- ZnInGaO4 (R3m), Gd on In's site, ordered model, neutral: r2SCAN off-centre shift of gadolinium relative to the lattice site 0.17 angstrom
- amorphous oxide of Ga and Zn in the atomic ratio 5:1, O atom (bonded to 3 Ga at 1.86 to 1.91 Å), undefected host, quenched structure no. 4: r2SCAN (remark: such values missed their lab check; a learned potential made the glass) nuclear quadrupole coupling constant C_Q of ¹⁷O 5.43 MHz, quadrupolar asymmetry parameter η_Q 0.30
- OH-terminated Si(111) (one OH per top Si) with 2.6 OH per nm² replaced by Cl, removal of one surface atom as SiCl2(g), cell area 1.15 nm²: rev-vdW-DF2//r2SCAN+rVV10 (remark: not checked against measurements; an upper bound) energy of removal at the most favourable site found, using surface ligands where any are needed 4.93 eV
- amorphous In-Ga-Zn oxide (In:Ga:Zn = 5:1:6), Zn atom (bonded to 4 O; 3.05 Å from the defect) at an O vacancy (charge 0; the missing O was bonded to 2 In and 2 Zn; nearest metals In at 1.7 Å, Zn at 1.7 Å, In at 2.4 Å, Zn at 2.7 Å and Zn at 3.1 Å): r2SCAN (remark: not checked against measurements; a learned potential made the glass; with the core hole its sign may differ) initial-state Zn 1s core-level binding energy shift relative to the Zn average in the defect-free film 0.12 eV, initial-state chemical shift of the Zn 1s XPS binding energy from the same atom's defect-free value 0.13 eV
- reaction Hf(N(CH3)2)4* → Hf(CH3NCH2)(N(CH3)2)3* + H* on Si-terminated HfSi(210) (axes b < c < a): r2SCAN+rVV10//rev-vdW-DF2 (remark: this method puts whole depositions too far uphill) ΔE_r (each adsorbed species calculated separately) -0.17 eV
- surface reaction SiHCl3* → SiHCl2* + Cl* over PtSi(011), Si-terminated, axes b < a < c, with a preadsorbed F density of 5.1 per nm², A = 1.58 nm²: rev-vdW-DF2 (remark: this method missed its lab check on clean surfaces' barriers; the surface itself rearranges; the layer rearranges into a higher form than its reference, and a lower one may exist) reverse barrier referenced to the products adsorbed separately 1.57 eV
- monoclinic HfO2, C-on-O substitution complexed with a Lu-on-Hf substitution, +2 charge state, spin-1/2, at the O site with 3 Hf neighbors at an average distance of 2.08 Å, near-C1 symmetry: PBEsol on HSE06 geometries spin population summed over all C atoms 0.49 electrons, spin population summed over all Hf atoms 0.18 electrons, spin population summed over all Lu atoms 0.00 electrons, spin population summed over all O atoms 0.33 electrons
- amorphous oxide of Ga and Zn in the atomic ratio 2:1, Ga atom (neighbours O at 1.82, 1.87 and 1.88 Å; H at 1.54 Å; nearest metal Ga at 2.72 Å; 1.54 Å from the defect) at an O vacancy with one H 3.5 Å away (charge -1; as H on metal; the missing O was bonded to 2 Ga and 1 Zn; the metals nearest to the vacant site are Ga at 1.3 Å, Ga at 1.8 Å, Zn at 2.1 Å, Ga at 3.2 Å and Ga at 3.5 Å): LAK on r2SCAN geometries (remark: such values missed their lab check; a learned potential made the glass; metals trap two of the electrons) ⁷¹Ga quadrupolar coupling constant C_Q -25.8 MHz, quadrupolar asymmetry parameter η_Q 0.31
- PdSi (palladium silicide) (Pnma), O interstitial: r2SCAN + defect scattering theory (remark: not checked against measurements; another form may be the real one) dρ_0,b/dc (c → 0) 27.1 μΩ cm per at.%
- oxygen vacancy with an added nitrogen atom near the interface of monoclinic HfO2(001) deposited on amorphous SiO2, z = 5.9 Å into m-HfO2, with z = 0 at interface 1: HSE06 (remark: one site in one model; not checked against measurements) passivation reaction energy (negative if exothermic) exchanging atoms with N2 molecules (Fermi level at mid-gap of monoclinic HfO2) 0.15 eV, passivation reaction energy (negative if exothermic) from NH3, releasing 3/2 H2 (Fermi level at mid-gap of monoclinic HfO2) 1.26 eV
- ZrSiO4 (I41/amd), La on Zr's site next to a vacancy of O, charge 0, spin 1/2, about Cs symmetry, nucleus: Si with 3 O at 1.61 to 1.62 Å, with the most spin: PBEsol on HSE06 geometries (remark: this charge is never the stable one; the isotropic part lacks core polarization) isotropic HFCC of ²⁹Si -492 MHz, anisotropic ²⁹Si hyperfine constant b (A∥ = a + 2b) -38.7 MHz
- β-N4Si3 (P6_3/m), C-on-Si substitution complexed with a Hf-on-Si substitution, charge +1, spin 1/2, about C1 symmetry, nucleus: Hf with 5 N at 1.99 to 2.78 Å, part of the defect, 3.22 Å from the atom with the most spin: DD-PBE0 on HSE06 geometries net spin within the atom's Voronoi cell -0.005 electrons